compound, space group, system, functional, result
NiRh4, "I4/mmm, tetragonal", "V_Ni^× defect, cell size N_atoms = 25", DFT (r2SCAN), density of states within about 0.4 eV of the Fermi level 1.431 states/eV per atom
MgHf2In3, P4/mmm, -, PET-OMAD-S (machine-learned potential), elastic constant C44 9.81 GPa; Poisson's ratio (Hill average) 0.381